Computed values

Within RPBE + dilute-defect thermodynamics, Hf2Si (#140) (Si excess of 0.2 at.%) (remark: the same calculation in r2SCAN missed its lab check on diffusion in compounds) is found to have an effective activation energy for Hf-vacancy-mediated diffusion in the basal plane at 300 °C (formation + migration) of 4.54 eV. A C atom (bonded to 3 H and Si; one of 3 alike) of intact adsorbed SiMe3Cl on a-HfO2 (6.7 OH/nm²) (coverage 0.84 × 10¹⁴ cm⁻²) was studied in PBEsol ΔSCF on r²SCAN+rVV10 geometries (remark: not checked against measurements; one small patch, and a learned potential made the glass), where its C 1s binding energy shift relative to C bonded to 3 H and one Si in gas-phase SiMe3Cl equals -1.02 eV. A Ga atom (bonded to 4 O; 3.15 Å from the defect) at interstitial H (charge -1; as a hydroxyl; nearest metals In at 2.4 Å, In at 2.7 Å, In at 2.7 Å, In at 2.8 Å and In at 3.0 Å) in amorphous In-Ga-O with In:Ga = 1:2 was studied in HSE06 on r²SCAN geometries (remark: such values missed their lab check; a learned potential made the glass; it may ionize in a larger cell; metals trap two of the electrons, and in HSE06 such forms are almost never as stable as charge +1; includes a lasting rearrangement of the glass), where its C_Q(⁷¹Ga) equals -6.3 MHz. Within LAK + Boltzmann transport with a constant mean free path, BaZnGe (#194) (geometry optimized at the r²SCAN level) (remark: the same calculation in r2SCAN missed its lab check; the mean Hall coefficient's sign depends on the scattering that is assumed; so anisotropic that a polycrystal's value can lie far from the mean) is found to have an ordinary R_H at 295 K (H ∥ a, low-field limit, negative if electron-like) of -34.0 ×10⁻¹⁰ m³/C, a low-field ordinary R_H (295 K, H ∥ c) of 14.2 ×10⁻¹⁰ m³/C and a directionally averaged low-field Hall coefficient R_0 at T = 295 K of -17.9 ×10⁻¹⁰ m³/C. Within r²SCAN, an O atom (bonded to 3 In and 1 Zn; 3.62 Å from the defect) at interstitial H (charge +1; as a hydroxyl; nearest metals Ga at 2.3 Å, In at 2.7 Å, In at 2.8 Å, Ga at 2.8 Å and In at 3.0 Å) in amorphous InGaZnO4 (remark: not checked against measurements; a learned potential made the glass; without the cell's charged background, about 0.2 eV higher per unit of positive charge; with the core hole its sign may differ) is found to have a ΔE_B(O 1s, initial state) with respect to the pristine-film O average of 0.19 eV and an initial-state O 1s core-level binding energy shift relative to the same atom in the defect-free structure of 0.08 eV. BHF2* → BF2* + H* on Mo(321) was studied in rev-vdW-DF2 (remark: this method missed its lab check), where its reaction barrier measured from the adsorbed reactant equals 0.21 eV and its E_TS relative to the gas-phase reactant equals -0.98 eV. An O atom (bonded to 1 In and 2 Ga; 3.02 Å from the defect) at an O vacancy holding one H (charge +1; as H on metal; the missing O was bonded to 1 In and 2 Ga; nearest metals Ga at 1.8 Å, In at 2.0 Å, Ga at 2.7 Å, Ga at 3.0 Å and In at 3.2 Å) in amorphous In-Ga oxide (In:Ga = 1:1) was studied in LAK on r²SCAN geometries (remark: such values missed their lab check; a learned potential made the glass; the sign means little, as η is near 1), where its ¹⁷O quadrupole coupling constant (C_Q) equals 3.37 MHz. Within DD-PBE0 on r²SCAN geometries, Ga interstitial in carbon-doped oxide (SiCOH) with CH3:Si = 2:3 (q = +1, E_F = E_g/2 above the VBM, average of the lowest-energy sites of all cells) (remark: not checked against measurements; the glass is a bond-switching model) is found to have an insertion energy relative to an isolated Ga atom of -1.80 eV. N on O's site in a stack of monoclinic HfO2(010) between W(110) electrodes (1.5 Å from the electrode's outer plane at interface 1, at a site bonded to 1 Hf + 2 W, 9.4×10¹³ per cm²) was studied in HSE06 (remark: one site in one model; the defect moves or rebonds away from this site; includes a wider rearrangement of the stack; only its sign was checked against measurements), where its change in the barrier to electrons at the gate electrode (positive when the effective work function goes up) equals 0.07 eV. Within r²SCAN+rVV10//rev-vdW-DF2, the reaction cyclo[CH2CH2CH2CHCH]* → cyclo[CH2CH2CHCHCH]* + H* on Ir(111) (remark: not checked against measurements) is found to have a reaction energy for separately adsorbed reactants and products of -0.29 eV. the reaction CCHCHCCHC* → CHCCHCHC* + C* on Rh(111) precovered with 3.0 I per nm² (1.01 nm² cell) was studied in RPBE//rev-vdW-DF2, where its reaction barrier measured from the adsorbed reactant equals 1.41 eV, its E_a,rev (from separately adsorbed products) equals 1.34 eV and its E_TS(covered) − E_TS(clean), both relative to the gas phase equals 0.69 eV. Within ωB97M-V without VV10//ωB97X-D3(BJ), gaseous SnMe3(SiH3) (name: trimethyl(silyl)tin) (remark: not checked against measurements) is found to have an isotropic static electronic polarizability of 16.8 Å³. Within r²SCAN+rVV10, the reaction O-Sn(NMe2)3* + H2O + H2O → O-Sn(NMe2)2(OH)* + HNMe2 + H2O (co-reactant's ligand exchange; following O-H* + Sn(NMe2)4 → O-Sn(NMe2)3* + HNMe2; the grafted Sn is bonded to one O of the surface) on α-cristobalite SiO2(101) with single silanols (one OH per surface Si) at 4.9 per nm² (periodic surface cell, 1.63 nm²) (remark: this method missed its lab check on barriers) is found to have a ΔE‡ (from the adsorbed state) of 0.11 eV, an apparent barrier referenced to separated reactants of -1.14 eV, a reverse reaction barrier relative to the adsorbed product state of 0.59 eV and an E_a,overall incl. desorption (largest energy increase from any state to a later one) of 1.49 eV. Within r²SCAN+rVV10, a surface Al atom (bonded to 6 Ni and 4 Al, and to O of the adsorbate; 0.1 Å above the adsorbate-free surface's top heavy atom; one of 2 alike) beside intact adsorbed W(CO)6 on bare, unpassivated (110) NiAl (coverage 1.08 × 10¹⁴ cm⁻²) (remark: at best metastable, as a reacted form is lower) is found to have a smallest bond length d(Al–Ni) of 2.41 Å, a largest bonded Al–Ni distance of 2.61 Å, a d_min(Al–Al) of 2.80 Å, a longest Al–Al bond length of 3.02 Å and a distance from surface Al to the bonded O atom of the adsorbate of 1.96 Å. Within DD-RSH-CAM, Nb on Hf's site in HfSiO4 (I41/amd) is found to have a nearest-neighbour Nb–O distance, charge state +1 of 2.04 Å, an off-center distance of the Nb dopant, charge state +1 of 0.00 Å, a nearest-neighbour Nb–O distance, charge state 0 of 2.13 Å, an off-center distance of the Nb dopant, charge state 0 of 0.00 Å, a nearest-neighbour Nb–O distance, charge state -1 of 2.11 Å and an off-center distance of the Nb dopant, charge state -1 of 0.18 Å. a single Pd adatom on the Co(0001) surface was studied in transition-state theory on RPBE (remark: the same calculation in r2SCAN+rVV10 missed its lab check on barriers), where its hopping rate per path in the easiest direction at 25 °C equals 3.2e+10 s⁻¹ and its hopping rate per path in the easiest direction at 100 °C equals 7.1e+10 s⁻¹.